DFT results

With r2SCAN-D4/SMD//B3LYP-D4, we obtain for water-induced Si–O bond scission in aqueous SiF3-OSi(OH)F2 (a molecular model of SiO2) (3 further explicit waters, in pure water, associative path) (remark: this method missed its lab check) a Gibbs energy barrier at 25 °C (largest rise from the reactants or any minimum reached first) of 25.7 kJ/mol and a log10 of the Eyring rate per bond in s⁻¹ (25 °C, in pure water) of 8.3.

Calculations on the gas-phase ion-pair formation e⁻ + WCl3Br2 → WCl3Br⁺ + Br⁻ + e⁻ with PBE0-D3(BJ)//ωB97X-D3(BJ) (remark: not checked against measurements) yield a thermochemical threshold energy at 0 K of 6.89 eV.

With LAK on r2SCAN geometries, we obtain for an O atom (bonded to 3 In; 2.48 Å from the defect) at an O vacancy (charge +2; the missing O was bonded to 3 In and 1 Zn; nearest metals In at 2.4 Å, In at 2.4 Å, In at 2.4 Å, Zn at 2.9 Å and In at 3.2 Å) in amorphous In-Ga-Zn oxide (In:Ga:Zn = 3:1:2) (remark: such values missed their lab check; a learned potential made the glass) a quadrupole coupling C_Q of ¹⁷O of 6.10 MHz.

With HSE06-D3(BJ)//r2SCAN+rVV10, we obtain for bis(ethylbenzene)molybdenum adsorbed on amorphous SiO2 with 4.1 OH/nm² (1.45 nm² cell) (remark: not checked against measurements; one patch of a glass that a learned potential made; the slab has a lower form) a molecular adsorption energy (negative if bound) of -1.32 eV.

With rev-vdW-DF2, we obtain for the dissociation of adsorbed AlCl2F into adsorbed AlClF and Cl on the Al/Rh-terminated RhAl(110) surface (remark: the saddle has no imaginary mode on a rigid slab) a Al-Cl distance in the transition state (breaking bond) of 3.02 Å, a net Bader charge on the adsorbate in the transition state of -0.13 e and a zero-point correction to the forward barrier of -0.02 eV.

With rev-vdW-DF2 on r2SCAN+rVV10 geometries, we obtain for the reaction Si-O + NH3 → Si-NH2 + H-O of one molecule with one Si-O bond in amorphous SiOCN (hydrogen content 11 at.%, cell composition Si40O40N18C10H14) (at one 1.65 Å bond picked for a low transition state and for a low product, with the attacked Si bonded to 2 O and 2 N, and the leaving O to 2 Si at an angle of 134° to the bond) (remark: not checked against measurements; the glass is a bond-switching model) an energy of the molecule beside the bond before it reacts (relative to the free gas and the empty glass) of -0.63 eV.

Calculations on 4H-SiC(0001), with one H on each top Si atom, after adsorbing 6.1 HF per nm² (0.98 nm² cell) with r2SCAN+rVV10 (remark: a rebuilt layer, which a real surface needn't reach; on the hexagonally stacked one of this polytype's two terraces) yield a mean Bader charge (added F bonded to 1 Si) of -0.86 e and a mean F-Si bond length (added F bonded to 1 Si) of 1.577 Å.

Calculations on the band of the Ge-Si stretch of SiH2 bonded to Cl and Ge (mixed with the motion of the slab's own bonds; one mode per cell) at the reacting site before the step SiH2Cl* → SiH* + HCl(g) (at two bonded surface atoms (Ge-SiH2Cl and Ge-H)) on otherwise H-passivated (110) surface of Si (1.3 nm² cell) with PBEsol (remark: not checked against measurements; less sure, as it couples to atoms that were held) yield an infrared intensity (per cell, field normal to the surface) of 0.1 km/mol.

With ωB97M(2)//PBE0-D3(BJ), we obtain for the gas-phase reaction PdCp(allyl) + H2 → PdCpH + propene (remark: not checked against measurements; oxidative addition wasn't searched) an activation enthalpy at 298 K (one step, from separated reactants) of 145.6 kJ/mol.

With r2SCAN, we obtain for an O atom (neighbours Ga at 1.87 Å (which has 4 O), Zn at 2.07 Å (3 O), Zn at 2.09 Å (4 O), Zn at 2.14 Å (5 O); 3.24 Å from the defect) at interstitial H (charge -1; as H on metal; nearest metals Zn at 1.7 Å, In at 1.8 Å, Zn at 2.9 Å, Ga at 3.2 Å and In at 3.4 Å) in amorphous InGaZnO4 (cooled at 270 K/ps) (remark: not checked against measurements; a learned potential made the glass; usually not the lowest form at this charge; includes a lasting rearrangement of the glass; without the cell's charged background, about 0.2 eV higher per unit of positive charge; with the core hole its sign may differ) an initial-state O 1s binding-energy shift (relative to its element's mean in the defect-free film) of 0.23 eV and an initial-state O 1s binding-energy shift (relative to the same atom without the defect) of 0.79 eV.

With ωB97M-V//ωB97X-D3(BJ), we obtain for gaseous CuCp(thf) (name: (cyclopentadienyl)(tetrahydrofuran)copper) (remark: not checked against measurements; the ion is at best metastable; a dipole-bound anion wouldn't show in this basis) an adiabatic electron affinity (the anion is in loosely held pieces) of -0.07 eV.

Calculations on a F_O-V_Al pair in corundum (aluminium oxide) (in its lowest form at each charge) with HSEsol (remark: the supercell may bias an open shell's anisotropy; not checked against measurements) yield a lowest principal value of the elastic dipole (positive if it expands the crystal) (charge -1, Fermi level at the valence band top) of 2.3 eV, a middle principal value of the elastic dipole (positive if it expands the crystal) (charge -1, Fermi level at the valence band top) of 7.0 eV and a highest principal value of the elastic dipole (positive if it expands the crystal) (charge -1, Fermi level at the valence band top) of 8.2 eV.